Simulation summary

1. Cs2GaScO4 in P2/m: GGA-PBEsol lowest optical phonon at the zone centre (negative if imaginary) 19.12 cm⁻¹, mean electronic relative permittivity 4.782, long-wavelength refractive index (mean over directions) 2.187
2. SrPtSn2Si in I4mm: HSE lowest optical phonon at the zone centre (negative if imaginary) 86.45 cm⁻¹